First-principles data

| crystal | system | theory | remark | ΔE relative to AbA Ba stacking [meV per unit cell] | vertical separation between the closest atomic planes of neighboring layers [Å] |
|---|---|---|---|---|---|
| bilayer of boron phosphide on WSSe (Se-W-S from the bottom) midway between AbA Ba and AbA Cb stacking | stacking listed bottom to top, anions in uppercase, layers strained to a common in-plane lattice constant | optB86b-vdW | not checked against measurements; sensitive to the choice of valence shells | -4.83 | 3.424 |